formula  symmetry  system  functional  remark  result
amorphous indium gallium oxide (1:5 In:Ga) with one O replaced by N  -  in place of an O atom that had three Ga nearest neighbors at 1.84, 1.84 and 1.92 Å  DD-PBE0  a learned potential made the glass; not checked against measurements, and a related check on crystals missed; one site in one model; includes a lasting rearrangement of the glass  (+1/-1) defect level below the bottom of the conduction band 1.57 eV; (+1/-1) defect level above the top of the valence band 2.85 eV
single Rh atom on freestanding 1H-WS$_2$ monolayer with an S divacancy formed by removing the top and bottom S atoms of one column  -  -  r2SCAN+rVV10  not checked against measurements  through-sheet diffusion barrier from where the atom lands 3.24 eV
tungsten monocarbide  P$\bar{6}$m2  WC structure, sheared on the (0001) plane in the [1$\bar{1}$00] direction, all other stresses zero  r2SCAN meta-GGA  -  shear force per unit deformed area at 15.6% shear strain 36.5 GPa; shear force per unit deformed area at 17.5% shear strain 35.5 GPa; shear force per unit deformed area at 21% shear strain 32.1 GPa
PH$_3$ on an unpassivated Si$_{0.5}$Ge$_{0.5}$(100) film surface, buckled dimers, primitive (2×2) reconstruction  -  non-dissociative adsorption, θ = 0.82 nm⁻²  HSE06-D3//r2SCAN+rVV10  the same calculation in r2SCAN+rVV10 missed its lab check; one random arrangement of the alloy  adsorption energy (negative if bound) -1.38 eV